First-principles data

- Im-3m Nb(110) on C2/m In2Ge2O7(110): r2SCAN+rVV10 (remark: this method failed a lab check: work of separation) work of separation 2.90 J/m²